First-principles data

Within AM05, Hf1 Ir1 Li1 Sn1 (space group F-43m) is found to have a hole eff. mass (directional harmonic avg.) of 0.633 m_e, a VRH shear modulus G of 84.15 GPa, an isotropic Young's modulus in the Voigt–Reuss–Hill (VRH) scheme of 214.6 GPa, a single-crystal elastic constant C11 of 231.7 GPa and a single-crystal elastic constant C12 of 122.6 GPa.

ordered Mg0.75Hg0.25O (space group P3m1) was studied in WC (remark: doubtful: the gap is so narrow that the bands may be inverted), where its hole eff. mass (directional harmonic avg.) equals 0.645 m_e.

Within DFT (PBEsol), Bi2 Cd1 K4 (space group R-3m) (remark: doubtful) is found to have a hole eff. mass (directional harmonic avg.) of 1.253 m_e.

Within PBEsol+U, LiAg3TiSe3S (space group R3m) is found to have a hole eff. mass (directional harmonic avg.) of 0.567 m_e, a VRH shear modulus G of 12.54 GPa, an isotropic Young's modulus in the Voigt–Reuss–Hill (VRH) scheme of 33.45 GPa, a highest Γ-point phonon frequency of the simulation cell of 348.4 cm^-1, a Poisson's ratio νH in the Hill approximation of 0.334 and a speed of sound (longitudinal, polycrystalline) of 3.183 km/s.

O3 Sr1 Zn2 (space group Immm) was studied in DFT (r2SCAN), where its hole eff. mass (directional harmonic avg.) equals 1.039 m_e.

Within HLE16, half-Heusler VCoGe is found to have a hole eff. mass (directional harmonic avg.) of 0.621 m_e.

Within DFT (PBEsol), Na2Ga2OSe3 (space group C2) is found to have a hole eff. mass (directional harmonic avg.) of 1.326 m_e, a VRH shear modulus G of 12.50 GPa, an isotropic Young's modulus in the Voigt–Reuss–Hill (VRH) scheme of 33.46 GPa, a Poisson's ratio νH in the Hill approximation of 0.338 and a speed of sound (longitudinal, polycrystalline) of 3.524 km/s.

Within DFT (PBEsol), Cu1 S3 Sr1 Y1 (space group Cmcm) is found to have a hole eff. mass (directional harmonic avg.) of 0.572 m_e.

Within optB88-vdW, Br3 Cs2 Hg1 I1 (space group Immm) is found to have a hole eff. mass (directional harmonic avg.) of 0.435 m_e.

Within DFT (r2SCAN), Ga1 H1 Na1 P1 (space group P3m1) (remark: doubtful) is found to have a hole eff. mass (directional harmonic avg.) of 0.282 m_e.

Within DFT (r2SCAN), Cs1 K1 S1 (space group R-3m) is found to have a hole eff. mass (directional harmonic avg.) of 3.383 m_e.

ordered Sc0.5In0.5N (space group R-3m) was studied in optB86b-vdW, where its hole eff. mass (directional harmonic avg.) equals 0.417 m_e.

Ba3 O9 Sc4 (space group R-3m) was studied in DFT (r2SCAN), where its hole eff. mass (directional harmonic avg.) equals 1.248 m_e.

Within hybrid DFT (HSE06), As1 Cu1 Mg1 P1 Y1 (space group Cm) is found to have a hole eff. mass (directional harmonic avg.) of 0.240 m_e and an enthalpy of mixing ΔH_mix from the P3m1 end members MgYCuP2 and MgYCuAs2 of 4.308 meV per atom.

Cd1 F6 In1 Mo1 (space group P312) was studied in HISS, where its hole eff. mass (directional harmonic avg.) equals 2.275 m_e and its maximum spin magnetic moment on a single atom equals 2.035 μ_B.

ScAlO3 (space group R32) was studied in DFT (PBEsol) (remark: doubtful), where its hole eff. mass (directional harmonic avg.) equals 1.760 m_e.

C2 F2 Na1 O6 Rb5 (space group Pm) was studied in DFT (PBEsol) (remark: doubtful), where its hole eff. mass (directional harmonic avg.) equals 5.160 m_e.

Within PBEsol+D3(BJ), N2 Sb2 Se1 Te1 (space group P-1) is found to have a hole eff. mass (directional harmonic avg.) of 0.237 m_e.

Within HSE12s+SOC, Al5 As1 Bi2 Se3 (space group Pmm2) is found to have a hole eff. mass (directional harmonic avg.) of 0.205 m_e and an enthalpy of mixing ΔH_mix from the Pmm2 end members Al5As3Se3 and Al5Bi3Se3 of 17.68 meV per atom.

MgCd6Se6Te (space group R3m) was studied in DFT (LDA), where its hole eff. mass (directional harmonic avg.) equals 0.248 m_e.

Rb2BaThS4 (space group P2/m) was studied in r2SCAN+D3(BJ)-ATM+SOC (remark: doubtful), where its hole eff. mass (directional harmonic avg.) equals 0.887 m_e.

Within r2SCAN+rVV10, La1 O6 Ta1 Zr1 (space group P4_2nm) is found to have a hole eff. mass (directional harmonic avg.) of 4.348 m_e.

Within mTASK, Sb3 Sc1 Se2 Te4 (space group Pm) is found to have a hole eff. mass (directional harmonic avg.) of 0.255 m_e.

Within DFT (PBEsol), Hf1 O8 Si2 Sn1 (space group I-4m2) is found to have a hole eff. mass (directional harmonic avg.) of 2.307 m_e, a VRH shear modulus G of 98.29 GPa, an isotropic Young's modulus in the Voigt–Reuss–Hill (VRH) scheme of 255.7 GPa, a single-crystal elastic constant C11 of 391.4 GPa and a single-crystal elastic constant C12 of 60.77 GPa.